Calculated properties

compound; symmetry; theory; remark; excess enthalpy over a mechanical mixture of P-3 Na2BaMgP2O8 and P-3 Na2BaMgN2O8 [meV per atom]
Na2BaMgPNO8; P3, No. 143; HSE; doubtful: it includes the strain energy of another functional's geometry; 5.558